DFT results

rev-vdW-DF2 run on Br2 Mn1 [P-3m1, #164] (remark: not the ground state) finished: bulk modulus B0 = 22 GPa [experiment: bulk modulus = 18.7 GPa]
PBE run on Se4 Sn1 Zr1 [I-4, #82] finished: computed direct gap Eg,dir = 1.068 eV